DFT results

* orthorhombic SiGe [Iba2]: GFN1-xTB (tight binding) average volume per atom 21.3 Å3/atom